Simulation summary

Compound  Case  Theory  Remark  Result
TiN/o-Hf0.5Zr0.5O2/TiN stack in short circuit ((001)-oriented Pca2_1 film, Ti-terminated (111) electrodes)  8 cation planes thick, ordered alloy, rock-salt TiN strained to fit the film, abrupt single-domain model, polarization counted from cubic fluorite, with 1/2 O added for each outermost cation at its top interface, at the top electrode  r2SCAN+rVV10  this method missed its lab check; electrons in the film probably pin an interface's barrier; includes any change in the interface's bonding  n-type SBH difference between polarization states (away from minus toward the electrode) 0.28 eV
a shorted capacitor of wurtzite Al0.86B0.14N (0001) between N-ended VN(111) electrodes  8 cation planes thick, ordered alloy with zigzag chains of the rarer cation, rock-salt VN strained to fit the film, single domain  spin-polarized r2SCAN+rVV10 on geometries relaxed without spin  the same calculation in r2SCAN+rVV10 missed its lab check; an electrode reconstructed; an interface reacted; sensitive to spin; includes any change in the interface's bonding  n-type SBH difference between polarization states (away from minus toward the electrode) 0.25 eV
MFM capacitor at V = 0 (film: Pca21 HfO2 (001), both electrodes: V (110))  monodomain film of 8 cation layers, body-centered cubic vanadium strained to match it, abrupt interfaces, cubic fluorite as the nonpolar reference  PBEsol with a finer k-mesh on r2SCAN+rVV10 geometries  the same calculation in r2SCAN+rVV10 missed its lab check; includes any change in the interface's bonding  n-type SBH difference between polarization states (away from minus toward the electrode) 0.23 eV
MFM capacitor at V = 0 (film: Pca21 Hf0.5Zr0.5O2 (001), both electrodes: Mo (110))  8 cation planes thick, ordered alloy, bcc Mo strained to fit the film, abrupt single-domain model, polarization counted from cubic fluorite, with Ta in place of the metal of the electrode's first plane at its top interface, at the bottom electrode  r2SCAN+rVV10  this method missed its lab check; includes any change in the interface's bonding  n-type SBH difference between polarization states (away from minus toward the electrode) 0.07 eV; effective screening length of the electrodes 0.006 Å
RuAl(110)/Pca2_1-Hf0.5Zr0.5O2(001)/RuAl(110) heterostructure under short-circuit boundary conditions  8 cation planes thick, ordered alloy, CsCl-type RuAl strained to fit the film, abrupt single-domain model, polarization counted from cubic fluorite, with 1/2 O added and 1/2 H added for each outermost cation at its top interface, at the top electrode  PBEsol on r2SCAN+rVV10 geometries  the same calculation in r2SCAN+rVV10 missed its lab check; includes any change in the interface's bonding  n-type SBH difference between polarization states (away from minus toward the electrode) -0.25 eV
polar o-phase (Pca21) Hf0.5Zr0.5O2 (111) layer between two grounded Pt (111) contacts  6 cation planes thick, ordered alloy, fcc Pt strained to fit the film, abrupt single-domain model, polarization counted from cubic fluorite, with 1/2 O added and 1/2 H added for each outermost cation at its top interface, at the top electrode  PBEsol with a finer k-mesh on r2SCAN+rVV10 geometries  the same calculation in r2SCAN+rVV10 missed its lab check; an electrode reconstructed; includes any change in the interface's bonding  n-type SBH difference between polarization states (away from minus toward the electrode) 0.16 eV
short-circuited Ru(0001)/wurtzite AlN(0001)/Ru(0001) capacitor  8 cation planes thick, hcp Ru strained to fit the film, abrupt single-domain model, with 1 N added for each outermost cation at its top interface, at the bottom electrode  LDA on r2SCAN+rVV10 geometries  the same calculation in r2SCAN+rVV10 missed its lab check; includes any change in the interface's bonding  n-type SBH difference between polarization states (away from minus toward the electrode) -0.09 eV